Q: What does rev-vdW-DF2 give for CF<sub>2</sub> adsorbed on the clean Rh(111) surface (molecular adsorbate, areal density 1.01 nm⁻²)?
A: The shortest bond from adsorbate C to surface Rh is 2.03 Å.